Simulation summary

InGaZnO₄ (amorphous), In atom (bonded to 5 O; to 6 O without the defect; 2.36 Å from the defect) at an O vacancy holding one H (charge +1; as H on metal; the missing O was bonded to 3 In and 1 Zn; nearest metals In at 2.1 Å, In at 2.3 Å, In at 2.4 Å, Zn at 2.4 Å and Zn at 3.0 Å); DFT (r2SCAN) (remark: not checked against measurements; a learned potential made the glass; without the cell's charged background, about 0.2 eV higher per unit of positive charge; with the core hole its sign may differ); In 1s binding energy shift in the initial-state approximation, relative to the In mean in the pristine film: 0.42 eV; initial-state contribution to the In 1s binding energy shift, referenced to the same atom with no defect present: 0.51 eV